Calculated properties

HSE gives ordered W0.5Mo0.5O3 [Pm] a calculated band gap of 2.83 eV. r²SCAN+D4 predicts that tetragonal LaOCl has a calculated band gap of 4.54 eV. GGA-PBEsol predicts that MgPtGa [F-43m] has a calculated band gap of 0.00 eV. r²SCAN gives Yb4Rh7Ge6 [Im-3m] a calculated band gap of 0.00 eV. Measurements on HgGa2Se4 (I-4) find a band gap of 1.95 eV (single crystal, photoelectric measurements). HSE06+D3 predicts that HgGa2Se4 [C2/m] has a calculated band gap of 0.95 eV. r²SCAN predicts that NaZr2N3 [C2/m] has a calculated band gap of 0.95 eV. DD-r²SCANH with spin-orbit coupling predicts that CaYAlO4 [Cmcm] has a calculated band gap of 6.17 eV. HSE gives beta-Mg2P2O7 [C2/m] a calculated band gap of 7.56 eV. HSE predicts that Be2PdS3 [P42/mmc] has a calculated band gap of 2.52 eV. HSE gives Rb3SnBiH2 [R3m] a calculated band gap of 0.97 eV. r²SCAN gives YOSe [P4/nmm] a calculated band gap of 0.00 eV. As measured, CsTaWO6 (defect pyrochlore, Fd-3m) has an optical gap of 3.8 eV (powder, undoped). DD-r²SCANH with spin-orbit coupling gives CsTaWO6 [Ima2] a calculated band gap of 5.22 eV.